Simulation summary

According to WC, TlRbHgTe (space group F-43m) has a mean electron effective mass of 0.42 m_e.

According to DFT (LDA), AlPS2Se2 (space group C2) has a mean electron effective mass of 0.56 m_e.

According to r²SCAN+D3(BJ), Cu2SbNS8 (space group C2) (remark: doubtful) has a mean electron effective mass of 1.16 m_e.

At the DFT (r2SCAN) level, LaPbSbO6 (space group P312) shows a mean electron effective mass of 0.51 m_e.

At the DFT (r2SCAN) level, Ca3HgF8 (space group Pm-3m) shows a mean electron effective mass of 0.69 m_e.

At the hybrid DFT (HSE06) level, LuRhF6 (space group R-3) (remark: doubtful: it relaxed to a cell whose proportions differ from the given one's by over 8%) shows a mean electron effective mass of 1.39 m_e.

At the rMS-RPBEl level, Cd3InGa2P3Se3 (space group Cm) shows a mean electron effective mass of 0.07 m_e.

According to DFT (r2SCAN), CsN3 (space group R-3m) has a mean electron effective mass of 0.82 m_e.

At the r²SCAN+D3(BJ)-ATM level, Mg2ZnCdHf2O8 (space group Imm2) shows a mean electron effective mass of 0.36 m_e.

According to DFT (r2SCAN), Al3AsSb2 (space group P63mc) has a mean electron effective mass of 0.14 m_e.

At the HSE06+D3(BJ) level, InAl2GaTeSe3 (space group Cm) (remark: doubtful) shows a mean electron effective mass of 0.34 m_e.

At the WC level, LiScSe2 (space group P-3m1) shows a mean electron effective mass of 0.61 m_e.